First-principles data

Compound, Space group, System, Method, Remark, Net moment [μB per atom]
cubic PtCoZnGa intermetallic, "F-43m, no. 216", -, HSE, not the ground state, 0.42
orthorhombic tungsten vanadium telluride WVTe4, "Amm2, no. 38", -, DFT-LDA, -, 0.15
trigonal V2S3Te, "P3m1, no. 156", on the lattice of Ge2S3Te, rSCAN, -, 0.39
MgVO3, Cmcm, -2% uniaxial strain along [001], r²SCAN, -, 0.20
L12 CrPd3, "Pm-3m, no. 221", -, r²SCAN+rVV10, not the ground state, 0.79
trigonal VSnS2Se2, "P-3m1, no. 164", on the lattice of NbSnS2Se2, rVV10, -, 0.17
trigonal cerium oxyselenide, "P-3m1, no. 164", on the lattice of Ce2O2S, GGA-PBEsol, -, 0.39
tetragonal BaEu4Y intermetallic, "P4/mmm, no. 123", -, GGA-PBEsol, -, 5.01